| compound | case | method | remark | adsorption energy for molecular (undissociated) adsorption, negative if favorable [eV] |
|---|---|---|---|---|
| methylated a-SiO2 representing SiOCH, with surface densities of 2.8 nm⁻² for Si-CH3 and 1.4 nm⁻² for OH | H2 adsorbed on a full inhibitor layer of CF3COOH (bound by CF3COOH + OH* → C2O2F3* + H2O; 0.7 per nm²), 1.45 nm² supercell | ωB97M-V//r²SCAN+rVV10 | r2SCAN+rVV10 missed its lab check on layers' densities and losses; one patch of a glass that a learned potential made; the slab may have a lower form | -0.10 |